Calculated properties

According to rVV10, chlorogermane (No. 36) (under an applied pressure of 1 GPa) (remark: without LO-TO splitting) has a highest Γ-point phonon frequency of 2156 cm-1. At the PET-MAD-S 1.6 (machine-learned potential) level, Zn4Te2SSe (No. 8) (remark: without LO-TO splitting) shows a highest Γ-point phonon frequency of 267 cm-1.